First-principles data

rev-vdW-DF2 gives a bilayer of α-In2Se3-type Al2Se3 (fourfold side down) in AbBcA CaAbC stacking (sites lettered from the bottom, anions in capitals) (remark: not checked against measurements; rough, as the gap is nearly or fully closed; sensitive to the choice of valence shells) an E_rel (reference: AbBcA BcCaB stacking) of 6.56 meV per unit cell and a perpendicular distance between facing atomic planes of neighbouring layers of 3.286 Å.